We ran DFT-LDA on PdSnSb2 (Cmmm) and found that its formation energy per atom is -0.14 eV atom⁻¹.

We ran r2SCAN+SOC on LaInS3 (Pnma) and found that its formation energy per atom is -1.66 eV atom⁻¹.

When Cu6SnWSe4S4 (Imm2) is calculated with vdW-DF2, the formation energy per atom is -0.42 eV atom⁻¹.

We ran DFT (PBEsol) on ScCu4Zn (F-43m) and found that its formation energy per atom is -0.23 eV atom⁻¹.

We ran BLYP+D3(BJ) on Ga2SeS (P2/m) and found that its formation energy per atom is -0.71 eV atom⁻¹.

When HfTi5N6 (P-6m2) is calculated with r2SCAN meta-GGA, the formation energy per atom is -1.81 eV atom⁻¹.

When TiMoVCrC2 (P4mm) is calculated with RPA@r2SCAN, the formation energy per atom is -0.38 eV atom⁻¹.

When AlB3P2As2 (Cmm2) is calculated with r2SCAN meta-GGA, the formation energy per atom is -0.14 eV atom⁻¹.